According to r2SCAN meta-GGA, Hf on Zr's site next to interstitial H in monoclinic ZrO2 (space group P21/c) (charge +1, C1 symmetry, atom: the defect's H, with 1 O and 1 Hf as neighbours) has a bond angle O-H-Hf of 67 degrees, a distance H···O (to the nearest acceptor that the O-H faces) of 1.95 Å, a distance O···O (to the nearest acceptor that the O-H faces) of 2.61 Å and an angle O-H···O (to the nearest acceptor that the O-H faces) of 123 degrees.